Calculated properties

CuMn2Cl6 [C2/m] was studied in r2SCAN+U, where its cell volume per atom equals 21.2 A^3/atom.